First-principles data

Calculations on an O atom (bonded to 2 In and 1 Ga at 1.86 to 2.15 Å) in a-InGaZnO4 at a low density of 4.75 g/cm³ (undefected host, quenched structure no. 4) with HSE06 on r2SCAN geometries (remark: such values missed their lab check; a learned potential made the glass) yield a ¹⁷O QCC (C_Q) of 6.34 MHz.